Calculated properties

crystal  space group  system  functional  remark  ²⁷Al Fermi contact coupling A_iso [MHz]  axial part b of the aluminum-27 hyperfine interaction (A∥ = A_iso + 2b) [MHz]
wurtzite AlN  P6_3mc  N monovacancy neighboring Al-site Hf, charge -1, spin 1/2, about C1 symmetry, nucleus: Al with 3 N at 1.93 to 1.96 Å, 2.84 Å from the atom with the most spin  PBEsol on HSE06 geometries  the isotropic part lacks core polarization  182  12.7